transition-state theory on r²SCAN+rVV10 predicts that the reaction O-H* + SiH2(NEt2)2 → O-SiH(NEt2)2* + H2 (SiH2(NEt2)2 = bis(diethylamino)silane) on amorphous SiO2 with 4.1 OH per nm² (1.45 nm² cell, gas at 10 Pa) (remark: this method missed its lab check on sticking probabilities; one patch of a glass that a learned potential made; the adsorbed and transition states count from slightly different forms of the surface; the slab has a lower form; with estimated vibrations) has a log10 A (s⁻¹), reaction from the adsorbed state, 250 °C of 11.5 and a log10 k_fwd (k_fwd in s⁻¹, adsorbed reactant) at 250 °C of -1.7.

transition-state theory on r²SCAN+rVV10 predicts that the reaction Ru(tmm)(CO)3 → Ru(tmm)(CO)2* + CO (Ru(tmm)(CO)3 = tricarbonyl(trimethylenemethane)ruthenium) at a full inhibitor layer of bis(dimethylamino)dimethylsilane (bound by SiMe2(NMe2)2 + H* → SiC4H12N* + C2H7N; 1.8 per nm²) on non-crystalline Al2O3 with 7.2 surface OH groups per square nanometer (1.11 nm² cell, gas at 10 Pa) (remark: not checked against measurements; from a constrained structure, not a true saddle; one patch of a glass that a learned potential made; the slab has a lower form; with estimated vibrations) has a log10 A (s⁻¹), reaction from the adsorbed state, 250 °C of 13.4 and a log10 k_fwd (k_fwd in s⁻¹, adsorbed reactant) at 250 °C of -10.1.

transition-state theory on r²SCAN+rVV10 predicts that the reaction [C2H5S]* + Hf(NMe2)4 → NMe2* + [C2H5S]Hf(NMe2)3 (Hf(NMe2)4 = tetrakis(dimethylamido)hafnium) at a full inhibitor layer of ethanethiol (bound by EtSH → C2H5S* + ½ H2; 6.3 per nm²) on Ru(0001) (clean surface) (1.57 nm² cell, gas at 10 Pa) (remark: not checked against measurements; an inhibitor lifts off the surface, over an unknown barrier; from a constrained structure, not a true saddle; with estimated vibrations) has a log10 A (s⁻¹), reaction from the adsorbed state, 250 °C of 8.6 and a log10 k_fwd (k_fwd in s⁻¹, adsorbed reactant) at 250 °C of -36.3.

transition-state theory on r²SCAN+rVV10 predicts that the reaction Mo(CO)6 → MoC6O6(NH2)* (in which the surface's Si-N bond parts, with what it took from the surface in brackets) at a full inhibitor layer of methanesulfonic acid (bound by MeSO3H + NH2* → CH3SO3* + NH3; 3.4 per nm²), less one molecule per cell, on amorphous Si3N4, surface groups: 4.3 NH2/nm² + 4.3 NH/nm² (1.16 nm² cell, gas at 10 Pa) (remark: not checked against measurements; its edge-sharing tetrahedra may be unusually reactive; one patch of a glass that a learned potential made; the slab has a lower form; with estimated vibrations) has a log10 A (s⁻¹), reaction from the adsorbed state, 250 °C of 12.2 and a log10 k_fwd (k_fwd in s⁻¹, adsorbed reactant) at 250 °C of -7.4.

transition-state theory on r²SCAN+rVV10 gives the reaction [C5H7O2]* + HfCl4 → Cl* + [C5H7O2]HfCl3* at a full inhibitor layer of acetylacetone (enol) (bound by Hacac → C5H7O2* + ½ H2; 2.7 per nm²) on W(110) (clean surface) (1.48 nm² cell, gas at 10 Pa) (remark: not checked against measurements; a higher saddle may lie on the way; an unconfirmed saddle; with estimated vibrations) a log10 A (s⁻¹), reaction from the adsorbed state, 250 °C of 11.8 and a log10 k_fwd (k_fwd in s⁻¹, adsorbed reactant) at 250 °C of 2.7.

transition-state theory on r²SCAN+rVV10 predicts that the reaction C4H12NSi* + H2O → C4H13NOSi + H* at a full inhibitor layer of bis(dimethylamino)dimethylsilane (bound by SiMe2(NMe2)2 + H* → SiC4H12N* + C2H7N; 1.7 per nm²) on non-crystalline HfO2 with 6.7 surface OH groups per square nanometer (1.19 nm² cell, gas at 10 Pa) (remark: this method missed its lab check on layers' densities and losses; one patch of a glass that a learned potential made; the saddle covers only part of the step; with estimated vibrations) has a log10 A (s⁻¹), reaction from the adsorbed state, 250 °C of 11.9 and a log10 k_fwd (k_fwd in s⁻¹, adsorbed reactant) at 250 °C of -1.8.

transition-state theory on r²SCAN+rVV10 gives the reaction [C6H6N]* + RuCp2 → C5H5* + [C6H6N]Ru(C5H5) (RuCp2 = bis(cyclopentadienyl)ruthenium) at a full inhibitor layer of aniline (bound by aniline → C6H6N* + ½ H2; 4.5 per nm²), less one molecule per cell, on bare TiN(100) surface (1.78 nm² cell, gas at 10 Pa) (remark: not checked against measurements; from a constrained structure, not a true saddle; with estimated vibrations) a log10 A (s⁻¹), reaction from the adsorbed state, 250 °C of 12.8 and a log10 k_fwd (k_fwd in s⁻¹, adsorbed reactant) at 250 °C of -36.5.

transition-state theory on r²SCAN+rVV10 gives the reaction RuO4 → RuO4* (between the inhibitors) at a full inhibitor layer of butanoic acid (bound by nPrCOOH → C4H7O2* + ½ H2; 6.1 per nm²) on Cu(111) (clean surface) (1.48 nm² cell, gas at 10 Pa) (remark: not checked against measurements; from a constrained structure, not a true saddle; the adsorbed precursor is ionized, so this holds only at about one per cell; the inhibitors move aside, over an unknown barrier; the top may be a constrained point on the way into the layer; with estimated vibrations) a log10 A (s⁻¹), reaction from the adsorbed state, 250 °C of 12.1 and a log10 k_fwd (k_fwd in s⁻¹, adsorbed reactant) at 250 °C of -3.5.

transition-state theory on r²SCAN+rVV10 gives the reaction aniline → C6H6N* + H* (by C-H scission, on the surface's metal atoms) on (110) face of molybdenum with a half monolayer of atomic oxygen adsorbed in threefold hollow positions (2×1 periodicity) (1.12 nm² cell, gas at 10 Pa) (remark: this method missed its lab check on sticking probabilities; with estimated vibrations) a log10 A (s⁻¹), reaction from the adsorbed state, 250 °C of 12.6 and a log10 k_fwd (k_fwd in s⁻¹, adsorbed reactant) at 250 °C of 2.1.